Simulation summary

When the reaction [C6H6N]* + GaMe3 → Me* + [C6H6N]GaMe2 (GaMe3 = trimethylgallium) at a full inhibitor layer of aniline (bound by aniline + OH* → C6H6N* + H2O; 4.2 per nm²), less one molecule per cell, on OH-terminated amorphous HfO2 (6.7 OH nm⁻²) (1.19 nm² cell, gas at 10 Pa) is calculated with transition-state theory on rev-vdW-DF2//r2SCAN+rVV10 (remark: not checked against measurements; from a constrained structure, not a true saddle; one patch of a glass that a learned potential made; the products lie above the transition state; with estimated vibrations), the log10[k(250 °C)/s⁻¹] for the adsorbed precursor state reacting is -2.7.